With r²SCAN, we obtain for Hf₃Ti₃GaSb₂ [P6̄2m] an atomic volume of 19.4 Å3/atom. Calculations on CrPt2Sn4 [R-3m] with r²SCAN yield an average Bader volume of Cr of 14.2 Å^3, an average Bader volume of Pt of 24.3 Å^3 and an average Bader volume of Sn of 22.2 Å^3.